formula; symmetry; system; method; result
tetragonal Zr4CN; I41md; -; r²SCAN; phonon-limited resistivity at 300 K along the most conductive direction (r2SCAN, with any spin-orbit correction) 37.48 μΩ·cm
trigonal Zr7Al4C10; P-3m1; spin-orbit: if heavy; r²SCAN; "phonon-limited resistivity at 300 K along the most conductive direction (r2SCAN, with any spin-orbit correction) 25.12 μΩ·cm; r2SCAN electrical resistivity anisotropy ratio (max/min, including any SOC correction) 6.13; phonon-limited resistivity at 77 K from the Ziman formula (r2SCAN, including any spin-orbit correction) 2.21 μΩ·cm; phonon-limited temperature coefficient of resistivity α (300 K) 0.496 % per K; Drude relaxation time at 300 K (r2SCAN, with any spin-orbit correction) 26.8 fs; bare plasma frequency from the r2SCAN functional, after any correction for spin-orbit effects 2.29 eV"